Calculated properties

Within ωB97X-D3(BJ), the vapor-phase conversion of RhF6 to Rh(N(CH3)2)F5 by ligand exchange with SiH3N(CH3)2 (byproduct SiH3F) (remark: spin-contaminated) is found to have a newly formed Rh–N bond distance in product 1 of 1.96 Å, a BO_Mayer(Rh–N) of the new bond in product 1 of 0.70 and a charge on Rh in the first product from Hirshfeld population analysis of 0.86 e.
the gas-phase protolysis Rh(hfac)(CO)2 + (CH3)3CNH2 → Rh((CH3)3CNH)(CO)2 + Hhfac (Hhfac: hexafluoroacetylacetone (enol), hfac: hexafluoroacetylacetonate) was studied in ωB97X-D3(BJ), where its newly formed Rh–N bond distance in product 1 equals 1.91 Å, its BO_Mayer(Rh–N) of the new bond in product 1 equals 0.88, its charge on Rh in the first product from Hirshfeld population analysis equals 0.22 e, its length of the newly formed H–O bond in the second product equals 0.99 Å and its second-product Mayer bond order for the newly created H–O bond equals 0.88.
Within ωB97X-D3(BJ), the transition state of the gas-phase silylation Rh(Me-amd)(CO)2 + SiH4 → Rh(SiH3)(CO)2 + HMe-amd (singlet path; HMe-amd: N,N'-dimethylacetamidine, Me-amd: N,N'-dimethylacetamidinate) is found to have a Rh···N separation in the bond undergoing cleavage of 2.05 Å, a Mayer bond index of the breaking Rh···N bond of 0.52, a H···Si separation in the bond undergoing cleavage of 1.92 Å, a Mayer bond index of the breaking H···Si bond of 0.27, a distance between the Rh and Si atoms of the bond being made of 2.35 Å and a MBO of the forming Rh–Si bond of 0.85.